Calculated properties

HSE06 hybrid DFT gives Mn_{Ga}–Sn_{Ga} in GaN (gallium mononitride) (charge +1, spin 2, about C1 symmetry, nucleus: Mn with 4 N at 1.94 to 2.06 Å, part of the defect and with the most spin) a net spin on the atom (in its Voronoi cell) of 3.819 electrons, a net s spin on the atom (in its PAW sphere) of 0.027 electrons, a net p spin on the atom (in its PAW sphere) of 0.053 electrons and a net d spin on the atom (in its PAW sphere) of 3.648 electrons.

HSE06 on r2SCAN geometries predicts that an In atom (bonded to 5 O; 3.71 Å from the defect) at interstitial H (charge -1; as H on metal; nearest metals In at 1.9 Å, In at 1.9 Å, Ga at 2.3 Å, In at 3.2 Å and Ga at 3.3 Å) in a-InGaO (In:Ga = 2:1) (remark: such values missed their lab check, which had only other elements; a learned potential made the glass; usually not the lowest form at this charge) has a quadrupole coupling C_Q of ¹¹⁵In of -157 MHz.

r2SCAN meta-GGA gives Ag_{i} in sapphire (aluminum(III) oxide) (M_tot = 2 μ_B at q = +3, M_tot = 1 μ_B at q = +2) (remark: the same atoms are lower as another defect; such energies were too low in their lab check) a vertical emission energy if radiative (electron capture at charge +3) of 5.53 eV and a vertical photoionization energy (hole release from charge +3) of 1.62 eV.

r2SCAN meta-GGA predicts that interstitial Pt in zinc-blende GaAs in F-43m (charge 0, atom: As with 4 Ga at 2.43 to 2.63 Å and 1 Pt at 2.51 Å, 2.5 Å from the defect) has a Bader charge of As (ground state) of -0.57 e and a change in the Bader charge of As (from the perfect crystal) of 0.10 e.